DFT results

With BLYP, we obtain for NaCl-type SnP (remark: doubtful: it includes the strain energy of another functional's geometry) a ΔE_f of 0.2 eV per atom.

With DFT-LDA, we obtain for AlGaAsSb [P3m1, #156] a ΔE_f of -0.2 eV per atom.

With PBE+U, we obtain for VCr3F12 [I4/mmm] a ΔE_f of -3.1 eV per atom.

Calculations on MgGe₃Zn₂O₆ [P3m1, #156] with vdW-DF-cx (remark: doubtful: it includes the strain energy of another functional's geometry) yield a ΔE_f of -1.3 eV per atom.